Calculated properties

We ran DFT-r2SCAN on the CsCl-type CoTi(100) surface (terminated by a half-occupied layer of Co, with Ti beneath) and found that its specific surface energy is 2.85 J m-2.

We ran DFT-r2SCAN on the (301) surface of Sc4ZrO [C2/c] (ending in Sc4ZrO over Sc4ZrO) and found that its specific surface energy is 1.42 J m-2.

We ran DFT-r2SCAN on the thallium zinc phosphate(100) surface [P21] (Tl-terminated, with O beneath) and found that its specific surface energy is 0.41 J m-2.

When the (01-11) surface of Li3PrBi2 [P-3m1] (ending in half a plane of Li over Li and Bi) is calculated with DFT-r2SCAN, the specific surface energy is 0.49 J m-2.

When the (011) surface of CaPd5P2 [Immm] (ending in half a plane of Ca over Pd) is calculated with DFT-r2SCAN, the specific surface energy is 1.27 J m-2.

We ran DFT-r2SCAN on the (10-11) surface of hexagonal La(OH)3 [P63/m] (ending in half a plane of H over O, half a plane of H and O) and found that its specific surface energy is 0.47 J m-2.

We ran DFT-r2SCAN on the (111) surface of Ba6ZrO8 [Fm-3m] (ending in half a plane of Ba over O) and found that its specific surface energy is 0.70 J m-2.

We ran DFT-r2SCAN on the (10-10) surface of La2RhSi3 [P6/mmm] (ending in half a plane of La over 2 Si) and found that its specific surface energy is 1.58 J m-2.

When the NiCoSi4(100) surface [P4/mmm] (terminated by a half-occupied layer of NiSi2, with CoSi2 beneath) is calculated with DFT-r2SCAN, the specific surface energy is 1.77 J m-2.

When the In3BiTe2(101) surface [I4/mmm] (terminated by a half-occupied layer of In, with Te, In and Bi beneath) is calculated with r2SCAN+rVV10, the specific surface energy is 0.58 J m-2.

We ran r2SCAN+rVV10 on the double perovskite cesium sodium yttrium chloride(111) surface (terminated by a half-occupied layer of Na, with CsCl3 beneath) and found that its specific surface energy is 0.32 J m-2.

When the β-dimolybdenum nitride(101) surface (MoN-terminated, with Mo beneath) is calculated with DFT-r2SCAN, the specific surface energy is 2.31 J m-2.

We ran DFT-r2SCAN on the IrLi2Si3(0001) surface [P63/mmc] (terminated by a half-occupied layer of Si, with Li beneath) and found that its specific surface energy is 1.70 J m-2.

When the (100) surface of Ba2HoInSe5 [Cmc21] (ending in half a plane of Ba2HoInSe5 over Ba2HoInSe5) is calculated with r2SCAN+rVV10, the specific surface energy is 0.84 J m-2.

We ran DFT-r2SCAN on the Sn3Sr(10-11) surface [R-3m] (Sr-terminated, with Sn beneath) and found that its specific surface energy is 0.45 J m-2.

We ran DFT-r2SCAN on the Cu3Er2RbS5(001) surface [Cmcm] (terminated by a half-occupied layer of RbCuS, with S beneath) and found that its specific surface energy is 0.54 J m-2.

We ran r2SCAN+rVV10 on the barium trisulfide(101) surface [P-421m] (S-terminated, with Ba beneath) and found that its specific surface energy is 0.51 J m-2.

We ran r2SCAN+rVV10 on the platinum sesquisulfide(0001) surface [R-3m] (S-terminated, with Pt, S and S beneath) and found that its specific surface energy is 0.21 J m-2.

We ran DFT-r2SCAN on the Sc4AsSe4(001) surface [I4/m] (Sc4AsSe4-terminated, with Sc4AsSe4 beneath) and found that its specific surface energy is 0.42 J m-2.

When the ZrBaGeO5(100) surface [C2/c] (O-terminated, with O and BaZrGeO beneath) is calculated with DFT-r2SCAN, the specific surface energy is 0.57 J m-2.

When the Cd4TeSe3(210) surface [P-43m] (terminated by a half-occupied layer of Se, with Cd beneath) is calculated with r2SCAN+rVV10, the specific surface energy is 0.65 J m-2.

We ran r2SCAN+rVV10 on the (100) surface of Ba2YInS5 [Cmc21] (ending in Ba2YInS5 over Ba2YInS5) and found that its specific surface energy is 1.00 J m-2.

We ran DFT-r2SCAN on the 3R-ScAgO2(11-20) surface (ScAgO2-terminated, with ScAgO2 beneath) and found that its specific surface energy is 1.17 J m-2.

When the Nb3ZrO6(21-34) surface [R-3] (terminated by Zr0.5Nb0.5O2 (out of Nb3ZrO6), with Zr0.5Nb2.5O4 (out of Nb3ZrO6) and Nb3ZrO6 beneath) is calculated with DFT-r2SCAN, the specific surface energy is 1.38 J m-2.